We ran PET-OMat-S (machine-learned potential) on triclinic Ba2Sr2SnS5 in P1, No. 1 (50% unlike-species pairs, P1 ordering) (remark: doubtful: the cells may differ in a second way, such as a distortion that only some of them made, so their differences needn't come from the stated change) and found that its total energy with respect to the Cm-ordered phase is -0.903 meV per atom.

When triclinic MgAgInSe2S in P1, No. 1 (56% unlike-species pairs, P1 ordering) is calculated with HSE12s (remark: doubtful: it includes the strain energy of another functional's geometry), the total energy with respect to the Cm-ordered phase is -13.69 meV per atom.

When triclinic Co2NiIr2Al5 in P1, No. 1 (P1 configuration) is calculated with r²SCAN (remark: doubtful: the cells may be in different spin or electronic states, so their differences needn't come from the stated change), the total energy with respect to the Cm-ordered phase is 17.08 meV per atom.

When triclinic CaZn3O4 in P1, No. 1 (42% unlike-species pairs, P1 ordering) is calculated with PBEsol+U (remark: doubtful: it includes the strain energy of another functional's geometry), the total energy with respect to the Cm-ordered phase is -0.005 meV per atom.

When monoclinic Ag2HgSnS3Se in Pc, No. 7 is calculated with HSE (remark: doubtful: it includes the strain energy of another functional's geometry), the total energy with respect to the Cm-ordered phase is 80.22 meV per atom.

When monoclinic In4AlP3SbAs in Cc, No. 9 (100% unlike-species pairs, P1 ordering) is calculated with vdW-DF2 (remark: doubtful: it includes the strain energy of another functional's geometry), the total energy with respect to the Cm-ordered phase is 0.921 meV per atom.

We ran MACE-MPA-0 (machine-learned potential) on monoclinic In3AlAs4 in Pm, No. 6 (42% unlike-species pairs, P1 ordering) and found that its total energy with respect to the Cm-ordered phase is -2.263 meV per atom.

When triclinic Cd4Se2STe in P1, No. 1 (60% unlike-species pairs, P1 ordering) is calculated with Stillinger-Weber (force field), the total energy with respect to the Cm-ordered phase is -2.528 meV per atom.